Computed values

[DFT-LDA] perovskite GdScO3, (111) film at -2% biaxial strain, space group P21/c (remark: not checked against measurements): energy of the strained cell relative to the stress-free cell = 38.5 meV per formula unit, ⟨σ∥⟩ (tension positive) = -4.4 GPa